Calculated properties

PET-OMAD-S (machine-learned potential) gives a 2D sheet of Al4Ga2Se3Te3 (remark: doubtful: the cell and its end members may not have kept one structure) an energy of mixing from Al2TeSe and Ga2TeSe as such sheets of -9.846 meV/atom.